compound; symmetry; case; method; result
Cu1 In1 O8 W2; P2, monoclinic; uniaxially strained by +1% along [001]; GGA-PBEsol; longest center-to-vertex distance in the Cu coordination polyhedron 2.321 Å
η2-AlCu; C2/m; +2.4% uniaxial strain along [001]; DFT-LDA; "longest center-to-vertex distance in the Cu coordination polyhedron 2.781 Å; mean strain normal to the load axis -0.562 %"